[EAM (force field)] hcp palladium (space group P63/mmc, #194), (10-10) facet, film thickness 4.8 Å: E_surf = 1.58 J m⁻² [experiment: Pd (fcc, Fm-3m): mean surface energy = 2.1 J/m²]
[PBE] orthorhombic barium chloride, (010) facet, film thickness 7.1 Å: theoretical E_gap = 5.21 eV
[r²SCAN] Al1 O6 Sc2 Y1 (space group Cm, #8), Al(Sc)^0 defect (site 2 of 2), 30 atoms per supercell, pure elements as reference (remark: doubtful: it includes the strain energy of another functional's geometry): ΔE_f = 1.53 eV
[r²SCAN] iron distannide (space group I4/mcm, #140), (101) facet, film thickness 8.1 Å (remark: not the ground state): total magnetic moment per atom = 0.76 μB/atom
[PBE] Lu1 Na1 O2 (space group I41/amd, #141): a = 4.532 Å, lattice constant c = 10.05 Å
[PBE+D3(BJ)] Ga4 S1 Se2 Te1 (space group P3m1, #156), Zn(Ga) defect (site 3 of 4), 1/16 substitution (remark: doubtful): net spin magnetisation per cell = 0.321 μB, maximum site-projected spin moment = 0.014 μB
[MACE-MPA-0 (machine-learned potential)] SiGeO4 (space group Cmmm), (100) surface, 6.1 Å film: E_surf = 0.93 J m⁻²
[r2SCAN+D3(BJ)] Pd1 Pt1 S2 Te2 (space group Pm, #6), Cl(S) defect (next to 2 Pd and 1 Pt), 1/8 substitution (remark: doubtful: the cell's symmetry or starting geometry may have kept it from a lower structure): a = 4.942 Å, b lattice parameter = 3.814 Å, lattice constant c = 6.655 Å, average nearest-neighbor distance at the 3-coordinate dopant site = 2.647 Å, lattice volume change on a per-atom basis = 1.823 %